{"formula": "KICl2", "sg": "R-3m", "case": "Te substituting for I, 1 in 7", "xc": "DFT (r2SCAN)", "substitution energy [eV]": 1.10}
{"formula": "CoO2", "case": "Ru substituting for Co in a sheet, 1 in 12", "xc": "hybrid DFT (HSE06)", "electronic density of states near the Fermi level (within about 0.4 eV) [states/eV per atom]": 0.000, "M_tot per cell [Bohr magnetons]": 13, "largest local spin magnetic moment μ_spin [Bohr magnetons]": 1.888}
{"formula": "MgLa2Pt3Zn4", "sg": "C222", "case": "aluminum at the zinc position (Al_Zn) (site 1 of 3), substituted fraction x = 1/12", "xc": "r²SCAN+SOC", "remark": "doubtful: it includes the strain energy of another functional's geometry", "substitution energy [eV]": -0.60}
{"formula": "K2NiF4-type Ca2GeO4", "sg": "I4/mmm", "xc": "PBEsol0", "computed band-gap energy [eV]": 5.76}
{"formula": "Ag2HgGeSSe3", "sg": "Cm", "case": "(010)-oriented surface, t_film = 16.6 Å", "xc": "MS-B86bl", "computed band-gap energy [eV]": 0.75}
{"formula": "Pd7InSb2", "sg": "I4/mmm", "xc": "DFT (PBEsol)", "bulk modulus B [GPa]": 152}
{"formula": "ZrWMo2S8", "sg": "P3m1", "case": "iron at the molybdenum position (Fe_Mo) (site 2 of 2), substituted fraction x = 1/8", "xc": "r²SCAN+rVV10", "lattice parameter a [Å]": 3.268, "unit-cell parameter c [Å]": 24.75, "mean distance between the dopant and its 6 nearest neighbours [Å]": 2.385, "relative variation of the volume per atom [%]": 0.016}
{"formula": "Mn4Co3Ni", "sg": "I4/mmm", "case": "(100)-oriented surface, t_film = 4.0 Å", "xc": "hybrid DFT (HSE06)", "remark": "doubtful: it includes the strain energy of another functional's geometry", "surface energy γ [J m-2]": 1.51}
{"formula": "Pd25Ge9", "sg": "P-3", "case": "tin at the germanium position (Sn_Ge) (8-fold site), substituted fraction x = 1/9", "xc": "DFT (r2SCAN)", "substitution energy [eV]": 0.18}
{"formula": "TaNb7", "sg": "I4/mmm", "xc": "DFT (PBEsol)", "electronic density of states near the Fermi level (within about 0.2 eV) [states/eV per atom]": 1.506, "G_Hill [GPa]": 37.59, "Young's modulus (Voigt–Reuss–Hill average) [GPa]": 105.7, "C11 [GPa]": 229.8, "C12 [GPa]": 183.6, "C13 [GPa]": 144.6}
{"formula": "NiAgAl3", "sg": "P3m1", "case": "neutral silver-on-nickel antisite (Ag_Ni), 45-atom simulation cell, with respect to the elemental phases", "xc": "DFT (r2SCAN)", "E_form [eV]": 1.88}
{"formula": "Ac4O4Br3Cl", "sg": "I4mm", "xc": "DFT (PBEsol)", "mean electronic dielectric constant ε∞": 4.457, "directionally averaged long-wavelength refractive index": 2.111, "birefringence (ne − no)": -0.030}
{"formula": "Mg6Sn2O", "sg": "P-3m1", "xc": "DFT (r2SCAN)", "E_f [eV/atom]": -0.68}
{"formula": "Zr2S", "sg": "P63/mmc", "case": "hafnium at the zirconium position (Hf_Zr), substituted fraction x = 1/16", "xc": "AM05", "remark": "doubtful: it includes the strain energy of another functional's geometry", "substitution energy [eV]": 0.06}
{"formula": "Ru4IrNiAl4", "sg": "P4mm", "xc": "TM", "electronic density of states near the Fermi level (within about 0.4 eV) [states/eV per atom]": 0.824}
{"formula": "HfSSe", "sg": "C2/c", "case": "sheet, 2 layers", "xc": "r²SCAN+D3(BJ)", "CBM depth below vacuum [eV]": 5.02}
{"formula": "Nb2CN", "sg": "Cmc21", "case": "sulfur at the nitrogen position (S_N), substituted fraction x = 1/8", "xc": "DFT (r2SCAN)", "lattice parameter a [Å]": 5.785, "b [Å]": 6.052, "unit-cell parameter c [Å]": 5.247, "mean distance between the dopant and its 6 nearest neighbours [Å]": 2.387, "relative variation of the volume per atom [%]": 2.692}
{"formula": "La2Y2Zn3Ga", "sg": "R3m", "xc": "r²SCAN+SOC", "electronic density of states near the Fermi level (within about 0.4 eV) [states/eV per atom]": 0.841}
{"formula": "BiSb2GaTe6", "sg": "P1", "case": "two-dimensional (2D) nanosheet, 1 monolayer", "xc": "hybrid DFT (HSE06)", "remark": "doubtful: this k-mesh is coarse for a metal", "valence band maximum below the vacuum level [eV]": 5.51}
{"formula": "TaNb2VN4", "sg": "P3m1", "xc": "MACE-MPA-0 (machine-learned potential)", "C44 [GPa]": 76.20, "VRH Poisson's ratio": 0.325, "polycrystalline longitudinal elastic wave velocity vl [km/s]": 7.286, "polycrystalline transverse sound velocity [km/s]": 3.711, "θD^el [K]": 566.5}
{"formula": "Ni5PdC2", "sg": "C2", "xc": "DFT (PBEsol)", "cell volume per atom [Å3/atom]": 10.1}
{"formula": "BaCa2Mg", "sg": "C2/m", "xc": "hybrid DFT (HSE06)", "electronic density of states near the Fermi level (within about 0.4 eV) [states/eV per atom]": 0.919}
{"formula": "FeAsTe", "sg": "P21/c", "xc": "PBEsol+DMFT", "computed band-gap energy [eV]": 0.46}
{"formula": "FrLiZnPo2", "sg": "I-4m2", "xc": "r²SCAN+D3(BJ)-ATM", "hole eff. mass (directional harmonic avg.) [m_e]": 0.303}
{"formula": "MgCd2S3", "sg": "Cm", "xc": "DD-RSH-CAM", "computed largest energy gap near the Fermi level [eV]": 3.551, "computed highest occupied to lowest unoccupied eigenvalue gap [eV]": 3.551}
{"formula": "chalcopyrite BeSiAs2", "xc": "DFT (r2SCAN)", "cell volume per atom [Å3/atom]": 18.9}
{"formula": "CsTlIn2I4", "sg": "P2/m", "case": "neutral iodine-site vacancy (V_I) (next to 1 Cs, 3 In and 2 Tl), simulation box of 32 atoms", "xc": "r²SCAN0", "computed largest energy gap near the Fermi level [eV]": 1.624, "computed highest occupied to lowest unoccupied eigenvalue gap [eV]": 1.318, "M_tot per cell [Bohr magnetons]": 1, "largest local spin magnetic moment μ_spin [Bohr magnetons]": 0.170}
{"formula": "GeS2", "sg": "Fdd2", "case": "Te substituting for Ge (site 2 of 2), 1 in 12", "experiment": "undoped GeS2 (amorphous): optical gap 3.07 eV", "xc": "HSEsol", "computed largest energy gap near the Fermi level [eV]": 3.085, "computed highest occupied to lowest unoccupied eigenvalue gap [eV]": 3.085}
{"formula": "MgB4", "sg": "Pnma", "case": "O substituting for B (5-fold site), 1 in 32", "xc": "DFT (PBEsol)", "lattice parameter a [Å]": 5.391, "b [Å]": 4.330, "unit-cell parameter c [Å]": 7.557, "mean distance between the dopant and its 5 nearest neighbours [Å]": 1.921, "relative variation of the volume per atom [%]": -0.132}
{"formula": "Fe2IrRh6", "sg": "C2/m", "case": "(001) surface, 12.9 Å film", "xc": "BEEF-vdW", "electronic density of states near the Fermi level (within about 0.2 eV) [states/eV per atom]": 1.405, "spin polarisation in the vicinity of the Fermi level [%]": 10.87, "largest local spin magnetic moment μ_spin [Bohr magnetons]": 2.957}
{"formula": "CdHg2Zn2Se5", "sg": "Imm2", "case": "(100)-oriented surface, t_film = 8.3 Å", "xc": "r²SCAN+rVV10", "valence band maximum below the vacuum level [eV]": 5.59}
{"formula": "MnCo3Ga2", "sg": "Cmmm", "xc": "PBEsol+DMFT", "computed band-gap energy [eV]": 0.00}